Computed values

Task: estimate the PBEsol result for tialite (dialuminium titanium pentaoxide) (uniaxial strain ∥ [001]: +1%).
Answer: conduction-band effective mass 2.38 m_e

Q: What does r2SCAN give for LiCs2NF6 [Fm-3m, no. 225] (P = 3 GPa)?
A: The conduction-band effective mass is 1.89 m_e.

Task: estimate the HSE06 result for rhombohedral bismuth iron oxide.
Answer: conduction-band effective mass 2.06 m_e

Q: What does rVV10 give for Sn2H2Cl4 [P21/c, no. 14]?
A: The conduction-band effective mass is 1.38 m_e.

Q: What does r2SCAN+rVV10 give for AlNa2H5 [P4/mmm, no. 123] ((110) biaxial strain, ε = +3.6%)?
A: The conduction-band effective mass is 0.44 m_e.

Task: estimate the r2SCAN result for α-cristobalite SiO2 [P41212] (+4.5% shear strain between [001] and [100]).
Answer: conduction-band effective mass 0.53 m_e
Experiment gives SiO2 (amorphous) an electron mass of 0.5 m_e (film, tunnelling effective mass, thermally grown thin oxide, Fowler-Nordheim tunnelling).

Task: estimate the mBJ result for Ti2PbSnO6 [Amm2, no. 38] (remark: doubtful).
Answer: conduction-band effective mass 1.21 m_e

Q: What does r2SCAN give for spinel CdIn2O4 [Fd-3m] (at 4 GPa)?
A: The conduction-band effective mass is 0.20 m_e.